Computed values

r2SCAN predicts that InAl2P3 (Imm2) has a Voigt–Reuss–Hill shear modulus of 45.72 GPa, an aggregate Young's modulus Y (VRH) of 115.9 GPa, a VRH Poisson's ratio of 0.268, a Vickers hardness H_V from an empirical formula of 6.904 GPa and an aggregate compressional wave velocity V_P of 6.624 km s⁻¹.